DFT (PBEsol) predicts that randomly placed Ta atoms on Al sites in nickel monoaluminide (NiAl) in #221 (defect site fraction 2.8/100 overall, 6% on Al sites, spin-polarized with FM initial guess) has a mean size of an atom's magnetic moment of 0.00 μB and a largest size of an atom's magnetic moment of 0.00 μB.
DFT (PBEsol) gives antisite disorder in Os-Al compound OsAl in #221 (chemical long-range order 0.75 (1 ordered, 0 random), spin-polarized from a ferromagnetic start) (remark: relaxed without spin) a mean size of an atom's magnetic moment of 0.01 μB and a largest size of an atom's magnetic moment of 0.93 μB.
r2SCAN on PBEsol geometries gives randomly placed interstitial C atoms in cobalt aluminide (CoAl) in #221 (2.8 per 100 host sites, ferromagnetic initial configuration) (remark: some moments ended antiparallel, which may not be the lowest order; this functional tends to overestimate metals' moments) a mean size of an atom's magnetic moment of 0.22 μB and a largest size of an atom's magnetic moment of 1.11 μB.
LDA on PBEsol geometries predicts that randomly placed interstitial O atoms in trinickel aluminide (Ni3Al) in #221 (5.8 per 100 host sites, ferromagnetic initial configuration) (remark: any ferromagnetism of this host is weak, and may not be real) has a mean size of an atom's magnetic moment of 0.03 μB and a largest size of an atom's magnetic moment of 0.12 μB.
DFT (PBEsol) gives randomly placed B atoms on Si sites in cobalt monosilicide (CoSi) in #198 (defect site fraction 12.0/100 overall, 24% on Si sites, spin-polarized with FM initial guess) a mean size of an atom's magnetic moment of 0.07 μB and a largest size of an atom's magnetic moment of 0.52 μB.
r2SCAN on PBEsol geometries gives randomly placed Si vacancies in iron disilicide (FeSi2) in #123 (defect site fraction 6.2/100 overall, 9% on Si sites, spin-polarized with FM initial guess) (remark: some moments ended antiparallel, which may not be the lowest order; not fully relaxed; this functional tends to overestimate metals' moments) a mean size of an atom's magnetic moment of 0.06 μB and a largest size of an atom's magnetic moment of 2.32 μB.
LDA on PBEsol geometries gives randomly placed Mn atoms on Mo sites in molybdenum (Mo) in #229 (3.0 per 100 host sites, ferromagnetic initial configuration) a mean size of an atom's magnetic moment of 0.05 μB and a largest size of an atom's magnetic moment of 1.70 μB.